Calculated properties

MeOH adsorbed on bare rutile GeO2(110), coverage 0.93 per nm², intact by r2SCAN+rVV10 -> shortest bond from adsorbate O to surface Ge 1.99 Å, shortest hydrogen bond (O-H···O, from the adsorbate's H to the acceptor) 1.64 Å, largest change in O-H bond length on adsorption 0.060 Å, largest change in C-O bond length on adsorption 0.029 Å, largest change in C-H bond length on adsorption -0.007 Å